DFT results

r2SCAN predicts that a neutral missing magnesium atom (v(Mg)) in cubic Mg2HfO4 in Fd-3m (28-site supercell) has a total spin moment m_s of the cell of 2 Bohr magnetons and a max. atomic spin moment m_s of 0.363 Bohr magnetons.
r2SCAN predicts that a neutral Ni interstitial in GdNiBi in F-43m (24-atom cell) (remark: doubtful) has a total spin moment m_s of the cell of 56.14 Bohr magnetons and a max. atomic spin moment m_s of 6.840 Bohr magnetons.
r2SCAN gives a neutral missing arsenic atom (v(As)) in orthorhombic chromium diarsenide in Pnn2 (36-site supercell) (remark: doubtful: the moment doesn't fit the electron count, so bands are partly filled on this k-mesh) a total spin moment m_s of the cell of 0.852 Bohr magnetons and a max. atomic spin moment m_s of 3.004 Bohr magnetons.
r2SCAN gives a neutral missing oxygen atom (v(O)) in hexagonal cesium auride oxide in P63/mmc (30-site supercell) (remark: doubtful) a total spin moment m_s of the cell of 0.498 Bohr magnetons and a max. atomic spin moment m_s of 0.008 Bohr magnetons.
r2SCAN predicts that a neutral F vacancy (site 2 of 2) in post-perovskite NaZnF3 in Cmcm (30-atom cell) has a total spin moment m_s of the cell of 1 Bohr magnetons and a max. atomic spin moment m_s of 0.143 Bohr magnetons.
SCAN+rVV10 predicts that a neutral V-on-Mg antisite (site 2 of 3) in CaMg6VO8 in P4/mmm (32-atom cell) has a total spin moment m_s of the cell of 9.001 Bohr magnetons and a max. atomic spin moment m_s of 2.612 Bohr magnetons.
LDA predicts that K substituting for Ra in Ra2ZrSnO6 in Fm-3m (1 in 8) (remark: doubtful) has a total spin moment m_s of the cell of 0.997 Bohr magnetons.
r²SCAN+rVV10 predicts that a molybdenum atom occupying a phosphorus lattice site (Mo(P)) in enargite-type copper selenophosphate (substitution level 1/4) has a total spin moment m_s of the cell of 1 Bohr magnetons and a max. atomic spin moment m_s of 0.856 Bohr magnetons.
PBEsol gives a strontium atom occupying an yttrium lattice site (Sr(Y)) in rhombohedral Y2C3N6 in R-3c (substitution level 1/8) a total spin moment m_s of the cell of 1 Bohr magnetons and a max. atomic spin moment m_s of 0.042 Bohr magnetons.
r²SCAN+rVV10 gives a neutral interstitial lithium atom (Li(i)) in trigonal BaMnS2O8 in P321 (36-site supercell) a total spin moment m_s of the cell of 14.07 Bohr magnetons and a max. atomic spin moment m_s of 4.189 Bohr magnetons.
TASK predicts that a sodium atom occupying a magnesium lattice site (Na(Mg)) in orthorhombic magnesium aluminum oxide in Cmcm (substitution level 1/6) has a total spin moment m_s of the cell of 0.993 Bohr magnetons and a max. atomic spin moment m_s of 0.282 Bohr magnetons.
r²SCAN+rVV10 predicts that a rhenium atom occupying a silicon lattice site (Re(Si)) in CdI2-type silicon disulfide (substitution level 1/24) has a total spin moment m_s of the cell of 3 Bohr magnetons and a max. atomic spin moment m_s of 1.807 Bohr magnetons.